1. (101) surface of α-cristobalite SiO<sub>2</sub> with 4.9 Q³ silanols per nm², reaction O-GaMe2* + AcOH → O-GaMe(OAc)* + CH4 (co-reactant's ligand exchange; following O-H* + GaMe3 → O-GaMe2* + CH4; the grafted Ga is bonded to one O and one OH of the surface), computational cell spanning 1.63 nm^2: transition-state theory on HSE06-D3(BJ)//r2SCAN+rVV10 with a ωB97M-V cluster correction (remark: r2SCAN+rVV10 missed its lab check on barriers) log10 of the rate of crossing the barrier in s⁻¹ (from the gas at 1 Torr, per free site, 200 °C) 1.5, log10 of the rate of crossing the barrier in s⁻¹ (from the gas at 1 Torr, per free site, 300 °C) 1.3, log10 of the rate of crossing the barrier in s⁻¹ (from the gas at 1 Torr, per free site, 400 °C) 1.2, log10 of the rate constant of crossing the barrier in s⁻¹ (from the adsorbed state, 100 °C) 1.8, log10 of the rate constant of crossing the barrier in s⁻¹ (from the adsorbed state, 200 °C) 4.1, log10 of the rate constant of crossing the barrier in s⁻¹ (from the adsorbed state, 300 °C) 5.6